According to r2SCAN, a Ga atom (neighbours O at 1.83, 1.85, 1.89 and 1.97 Å; nearest metal Ga at 2.99 Å; 4.15 Å from the defect) at an O vacancy holding one H (charge 0; as H on metal; the missing O was bonded to 1 In and 2 Ga; nearest metals Ga at 1.9 Å, In at 2.2 Å, Ga at 2.3 Å, Ga at 3.1 Å and Ga at 3.5 Å) in amorphous In-Ga oxide (In:Ga = 1:5) (remark: a learned potential made the glass; this form is never the stable one in HSE06) has a net s spin on the atom (in its PAW sphere) of 0.023 electrons, a net p spin on the atom (in its PAW sphere) of 0.030 electrons and a net d spin on the atom (in its PAW sphere) of 0.009 electrons.
According to LAK on r²SCAN geometries, an In atom (neighbours O at 2.13, 2.15, 2.15, 2.19 and 2.21 Å; nearest metal In at 3.29 Å; 5.07 Å from the defect) at an O vacancy holding one H (charge 0; as H on metal; the missing O was bonded to 1 In, 1 Ga and 1 Zn; nearest metals Ga at 2.0 Å, In at 2.1 Å, Zn at 2.5 Å, Zn at 3.3 Å and Zn at 3.7 Å) in amorphous In-Ga-Zn oxide (In:Ga:Zn = 5:1:6) (remark: a learned potential made the glass; it may ionize in a larger cell; this form is never the stable one in HSE06) has a net s spin on the atom (in its PAW sphere) of 0.002 electrons, a net p spin on the atom (in its PAW sphere) of 0.001 electrons and a net d spin on the atom (in its PAW sphere) of 0.000 electrons.
According to HSE06 on r²SCAN geometries, an In atom (neighbours O at 2.16, 2.22, 2.27 and 2.30 Å; nearest metal In at 3.10 Å; 3.08 Å from the defect) with the most spin in its sphere at an O vacancy holding one H (charge 0; as H on metal; the missing O was bonded to 1 In and 3 Zn; nearest metals Zn at 1.8 Å, Zn at 2.3 Å, Zn at 2.3 Å, In at 3.1 Å and Zn at 3.6 Å) in a-InGaZnO (In:Ga:Zn = 2:1:2) (remark: a learned potential made the glass; this form is never the stable one in HSE06) has a net s spin on the atom (in its PAW sphere) of 0.205 electrons, a net p spin on the atom (in its PAW sphere) of 0.086 electrons and a net d spin on the atom (in its PAW sphere) of 0.002 electrons.
According to r2SCAN, an O atom (neighbours Ga at 1.86 Å (which has 4 O), Ga at 1.87 Å (3 O), Ga at 1.94 Å (4 O); 3.0 Å from the defect) at an O vacancy with two H 3.0 Å away (charge +1; as H2; the missing O was bonded to 1 Ga and 2 Zn; the metals nearest to the vacant site are Ga at 1.8 Å, Zn at 2.6 Å, Zn at 2.8 Å, In at 3.1 Å and Ga at 3.7 Å) in InGaZnO₄ in a low-density amorphous state at 4.75 g/cm³ (remark: a learned potential made the glass; the structure isn't a minimum in HSE06; this form is never the stable one in HSE06) has a net s spin on the atom (in its PAW sphere) of 0.005 electrons and a net p spin on the atom (in its PAW sphere) of 0.054 electrons.
At the HSE06 on r²SCAN geometries level, a Zn atom (neighbours O at 1.97, 2.01, 2.02 and 2.24 Å; nearest metal Ga at 2.97 Å; 2.05 Å from the defect) at an O vacancy holding one H (charge 0; as H on metal; the missing O was bonded to 1 In, 2 Ga and 1 Zn; nearest metals Ga at 1.9 Å, Zn at 2.1 Å, Ga at 2.5 Å, In at 2.7 Å and Ga at 3.3 Å) in amorphous In-Ga-Zn oxide (In:Ga:Zn = 2:3:1) (remark: a learned potential made the glass; it may ionize in a larger cell; this form is never the stable one in HSE06) shows a net s spin on the atom (in its PAW sphere) of 0.037 electrons, a net p spin on the atom (in its PAW sphere) of 0.026 electrons and a net d spin on the atom (in its PAW sphere) of 0.006 electrons.
At the HSE06 on r²SCAN geometries level, an O atom (neighbours Ga at 1.88 Å (which has 4 O), Ga at 1.97 Å (2 O), In at 2.12 Å (5 O), Zn at 2.31 Å (4 O); 2.64 Å from the defect) at an O vacancy holding one H (charge 0; as H on metal; the missing O was bonded to 1 In, 1 Ga and 1 Zn; nearest metals Ga at 2.1 Å, Zn at 2.2 Å, In at 2.5 Å, Zn at 3.0 Å and Zn at 3.5 Å) in a-InGaZnO (In:Ga:Zn = 4:2:3) (remark: a learned potential made the glass; it may ionize in a larger cell; this form is never the stable one in HSE06) shows a net s spin on the atom (in its PAW sphere) of 0.004 electrons and a net p spin on the atom (in its PAW sphere) of 0.044 electrons.
According to r2SCAN, an In atom (neighbours O at 2.12, 2.12, 2.15 and 2.29 Å; H at 2.05 Å; nearest metal Zn at 3.21 Å; 2.05 Å from the defect) at an O vacancy with one H 2.2 Å away (charge 0; as H on metal; the missing O was bonded to 2 In and 1 Ga; the metals nearest to the vacant site are Ga at 1.7 Å, In at 2.0 Å, In at 2.4 Å, Ga at 3.4 Å and Zn at 3.5 Å) in a-InGaZnO (In:Ga:Zn = 3:1:2) (remark: a learned potential made the glass; this form is never the stable one in HSE06) has a net s spin on the atom (in its PAW sphere) of 0.008 electrons, a net p spin on the atom (in its PAW sphere) of 0.013 electrons and a net d spin on the atom (in its PAW sphere) of 0.007 electrons.
At the HSE06 on r²SCAN geometries level, a Zn atom (neighbours O at 1.97, 1.98 and 2.00 Å; nearest metal Zn at 2.81 Å; 1.9 Å from the defect) at an O vacancy with one H 2.0 Å away (charge 0; as H on metal; the missing O was bonded to 4 Zn; the metals nearest to the vacant site are Zn at 1.9 Å, Zn at 1.9 Å, Zn at 2.3 Å, Zn at 2.4 Å and Zn at 3.4 Å) in amorphous ternary oxide containing indium and zinc in a mole ratio of 1 to 5 (remark: a learned potential made the glass; it may ionize in a larger cell; this form is never the stable one in HSE06) shows a net s spin on the atom (in its PAW sphere) of 0.050 electrons, a net p spin on the atom (in its PAW sphere) of 0.044 electrons and a net d spin on the atom (in its PAW sphere) of 0.004 electrons.
According to LAK on r²SCAN geometries, an In atom (neighbours O at 2.03, 2.10, 2.11 and 2.17 Å; nearest metal Ga at 2.65 Å; 2.31 Å from the defect) at an O vacancy holding one H (charge 0; as H on metal; the missing O was bonded to 1 In and 2 Zn; nearest metals Zn at 1.7 Å, Zn at 2.0 Å, In at 2.3 Å, Zn at 3.0 Å and Zn at 3.1 Å) in a-InGaZnO (In:Ga:Zn = 1:1:2) (remark: a learned potential made the glass; this form is never the stable one in HSE06) has a net s spin on the atom (in its PAW sphere) of 0.053 electrons, a net p spin on the atom (in its PAW sphere) of 0.067 electrons and a net d spin on the atom (in its PAW sphere) of 0.017 electrons.
At the LAK on r²SCAN geometries level, an O atom (neighbours Zn at 1.87 Å (which has 2 O), Zn at 1.92 Å (4 O), In at 2.11 Å (6 O); 3.26 Å from the defect) at an O vacancy holding one H (charge 0; as H on metal; the missing O was bonded to 1 In and 2 Zn; nearest metals Zn at 1.8 Å, Zn at 1.9 Å, In at 2.7 Å, Zn at 3.2 Å and Zn at 3.7 Å) in amorphous ternary oxide containing indium and zinc in a mole ratio of 1 to 1 (remark: a learned potential made the glass; this form is never the stable one in HSE06) shows a net s spin on the atom (in its PAW sphere) of 0.003 electrons and a net p spin on the atom (in its PAW sphere) of 0.044 electrons.
According to LAK on r²SCAN geometries, an In atom (neighbours O at 2.09, 2.10, 2.11, 2.20 and 2.26 Å; nearest metal In at 3.24 Å; 5.76 Å from the defect) at an O vacancy holding one H (charge 0; as H on metal; the missing O was bonded to 2 Ga and 1 Zn; nearest metals Ga at 1.7 Å, Ga at 1.9 Å, Zn at 2.6 Å, Ga at 3.0 Å and Ga at 3.2 Å) in a-InGaZnO (In:Ga:Zn = 1:2:1) (remark: a learned potential made the glass; it may ionize in a larger cell; this form is never the stable one in HSE06) has a net s spin on the atom (in its PAW sphere) of 0.006 electrons, a net p spin on the atom (in its PAW sphere) of 0.002 electrons and a net d spin on the atom (in its PAW sphere) of 0.001 electrons.
According to HSE06 on r²SCAN geometries, an In atom (neighbours O at 2.05, 2.08 and 2.13 Å; nearest metal Zn at 3.13 Å; 3.08 Å from the defect) with the most spin in its sphere at an O vacancy holding one H (charge 0; as H on metal; the missing O was bonded to 2 In and 2 Zn; nearest metals Zn at 1.8 Å, Zn at 2.1 Å, In at 2.5 Å, In at 2.8 Å and In at 3.1 Å) in amorphous In-Zn oxide (In:Zn = 2:1) (remark: a learned potential made the glass; it may ionize in a larger cell; this form is never the stable one in HSE06) has a net s spin on the atom (in its PAW sphere) of 0.150 electrons, a net p spin on the atom (in its PAW sphere) of 0.071 electrons and a net d spin on the atom (in its PAW sphere) of 0.010 electrons.